Calculated properties

At the r2SCAN level, GaAlSb2 (R3m) shows a formation energy of -0.25 eV/atom.

According to r2SCAN, tetragonal Nb<sub>5</sub>As<sub>4</sub> (I4/m) has a formation energy of -0.71 eV/atom.